Simulation summary

Compound  Case  Theory  Bond length Al-Si (the shortest at the defect, 64-site cell, one k-point) [Å]
c-Si  Al_{Si}-Cr_{i} complex, +1 charge state, slightly distorted from C3v to Cs  HSE06 at r2SCAN's lattice  2.346